Simulation summary

Pt3Pd2 in R-3m; EAM (force field); elastic tensor component C44 55.31 GPa
rhombohedral Co3Ge2S2 in No. 166; PET-OMat-S (machine-learned potential); elastic tensor component C44 71.07 GPa; frequency of the highest optical mode at Γ in the computed cell 440.0 cm^-1
Cd5Se4Te in I-4m2; bond-order (force field); elastic tensor component C44 24.22 GPa; Poisson's ratio ν_H in the Hill approximation 0.327; polycrystalline P-wave velocity 3.604 km/s; polycrystalline transverse sound velocity 1.827 km/s; elastic Debye temperature θ_D 199.0 K
rhombohedral BiSbSeTe2 in No. 160; PBE+D3(BJ); elastic tensor component C44 31.73 GPa; Poisson's ratio ν_H in the Hill approximation 0.240